First-principles data

Q: What does transition-state theory on rev-vdW-DF2//r²SCAN+rVV10 give for the reaction O-H* + APTES → O-Si(OEt)2(C3H8N)* + EtOH (APTES = (3-aminopropyl)triethoxysilane) on OH-terminated amorphous Al2O3 (7.2 OH nm⁻²) (lateral cell area 1.11 nm², under 10 Pa of gas) (remark: this method missed its lab check on sticking probabilities; crowded by its periodic images; one patch of a glass that a learned potential made; the slab has a lower form)?
A: The lg(r_net / s⁻¹) per site, competing pathways excluded, T = 150 °C is -1.3, the lg(r_net / s⁻¹) per site, competing pathways excluded, T = 250 °C is 1.2, the lg(r_net / s⁻¹) per site, competing pathways excluded, T = 350 °C is 1.5 and the lg(r_net / s⁻¹) per site, competing pathways excluded, T = 450 °C is 0.6.

Task: estimate the ωB97M-V with measured sublimation enthalpies result for the reaction Ir(C2H4)2(acac)(g) + 35/4 O2(g) → Ir(s) + 7 CO2(g) + 2 CO(g) + 4 H2(g) + 7/2 H2O(g) (acac: acetylacetonate) (remark: this method missed its lab check).
Answer: 298 K reaction enthalpy -36.13 eV